Computed values

Al₂GeS (I4̄2d, #122) | Boltzmann equation in r²SCAN | share of the lattice thermal conductivity that is tunnelling between modes at 300 K by the Boltzmann equation in r2SCAN 1.50 % | ratio of the best direction's lattice thermal conductivity to the worst's at 300 K by the Boltzmann equation in r2SCAN 1.06 | lattice thermal conductivity in its worst direction at 300 K by the Boltzmann equation in r2SCAN 16.35 W/(m K) | mean width of the phonons, as a share of their frequency, at 300 K by the Boltzmann equation in r2SCAN 0.71 % | mean lattice thermal conductivity at 300 K by the Boltzmann equation in r2SCAN 16.70 W/(m K)
In3AsS3 (Cm) | derived from AMSET without the carriers' screening of phonons (r²SCAN's bands fitted to HSE06's, with spin-orbit coupling), and from the phonons' Boltzmann equation (r²SCAN+rVV10) | peak figure of merit with electrons at 600 K for the lattice scaled from 300 K 0.15
LiWN₂ (P6₃/mmc, #194) | DFT-r2SCAN | density 9.46 g/cm³ | energy above competing phases 108 meV/atom | cohesive energy 5.47 eV/atom | states at Fermi level 0.44 per eV per atom
half-Heusler NbCoGe | DFT-r2SCAN | volume 15.2 Å³/atom
hexagonal Ag₂O | r²SCAN+rVV10 (remark: the magnetic order is undecided) | largest atomic moment 0.24 μB | magnetisation 0.10 T | size of the spin polarisation at Fermi level 43 % | lead of parallel spins over the best other order 3 meV per magnetic atom
Be₃Zr₂O₇ (P4̄2₁m, #113) | DFT-r2SCAN | net moment 0.00 μB/atom
ZnTeO₄ (P2/c, #13) | DFT-r2SCAN | density 6.38 g/cm³ | energy above competing phases -19 meV/atom | cohesive energy 3.77 eV/atom
MoPt2-type CrNi₂ | DFT-r2SCAN | volume 11.1 Å³/atom
Be7SiN6 (Pmm2), temperature: 300 | Boltzmann equation in PET-MAD, on a structure that the potential relaxed and DFT didn't | share of the lattice thermal conductivity that is tunnelling between modes at 300 K by the Boltzmann equation in a learned potential 1.99 % | share of the heat-carrying phonons' scattering that is by four-phonon collisions at 300 K by the Boltzmann equation in a learned potential 4.6 % | free path beyond which half of the heat is carried at 300 K by the Boltzmann equation in a learned potential 40.2 nm | lattice thermal conductivity along a at 300 K by the Boltzmann equation in a learned potential 51.77 W/(m K) | lattice thermal conductivity along b at 300 K by the Boltzmann equation in a learned potential 24.44 W/(m K) | lattice thermal conductivity along c at 300 K by the Boltzmann equation in a learned potential 32.06 W/(m K)
NiRhBe₆ (Fm3̄m, #225) | DFT-r2SCAN | net moment 0.00 μB/atom
HfCdAl₃₈Sb₄₀ (P4̄2m, #111) | r²SCAN+rVV10 | density 4.36 g/cm³ | cohesive energy 3.48 eV/atom | states at Fermi level 0.107 per eV per atom
La₃Ti₂Ge₄N₁₁ (Pba2, #32) | DFT-r2SCAN | net moment 0.00 μB/atom
KCaH3 (Pnma), (010) surface | DFT-r2SCAN | surface energy 0.38 J/m2
Nb₄C₃O₂ (C2/m, #12) | r²SCAN with the coupling to phonons | Sommerfeld coefficient γ in r2SCAN 9.80 mJ/(mol K²)
GeSi (P2₁, #4) | DFT-r2SCAN | theoretical band gap 0.67 eV; vs expt.: Si0.5Ge0.5 (alloy, amorphous): optical gap 1.45 eV (film, hydrogenated a-Si,Ge:H, about 50 at.% Ge, glow discharge, Tauc plot)
TiVPt4 (Pmmm) | DFT-PBEsol | shear modulus 114 GPa | Young's modulus 299 GPa